First-principles data

* InCrSe3 (Cmc21, no. 36): r2SCAN+rVV10 shifted to the HSE06 gap a-axis refractive index at 589 nm 4.13, refractive index nb at 589 nm 3.85, refractive index for 589 nm light polarised parallel to the c-axis 4.08
* Cs3AtO4 (Imm2, no. 44): r2SCAN+rVV10 shifted to the HSE06 gap a-axis refractive index at 589 nm 1.89, refractive index nb at 589 nm 2.01, refractive index for 589 nm light polarised parallel to the c-axis 1.83
* SrVMoO6 (P1, no. 1): r2SCAN+U shifted to the HSE06 gap index of refraction at 589 nm for light polarized 10° from the c-axis 2.00, n(589 nm, E nearly ⊥ ac) 2.24, 589 nm refractive index along an indicatrix axis inclined at 15° to a 2.34
* CsErMnBr6 (P312, no. 149): r2SCAN+U+rVV10 shifted to the HSE06 gap real part of the refractive index at 589 nm with the electric field perpendicular to c 1.78, refractive index for 589 nm light polarised parallel to the c-axis 1.77
* GdAg2CrO4 (P-3m1, no. 164): r2SCAN+U shifted to the HSE06 gap real part of the refractive index at 589 nm with the electric field perpendicular to c 2.41, refractive index for 589 nm light polarised parallel to the c-axis 2.25
* RbErS2 (R-3m, no. 166): r2SCAN+rVV10 shifted to the HSE06 gap real part of the refractive index at 589 nm with the electric field perpendicular to c 2.26, refractive index for 589 nm light polarised parallel to the c-axis 2.17
* Na2AgNbSe4 (I-42m, no. 121): r2SCAN shifted to the HSE06 gap real part of the refractive index at 589 nm with the electric field perpendicular to c 3.52, refractive index for 589 nm light polarised parallel to the c-axis 3.29
* NaPbIF2 (Cmcm): r2SCAN shifted to the HSE06 gap + SOC a-axis refractive index at 589 nm 2.19, refractive index nb at 589 nm 2.04, refractive index for 589 nm light polarised parallel to the c-axis 2.15